Simulation summary

hexagonal Ba2Cu6P3 (barium copper phosphide) (P-62m) was studied in HSE06 (remark: doubtful: it includes the strain energy of another functional's geometry), where its heat of formation equals -0.54 eV atom⁻¹.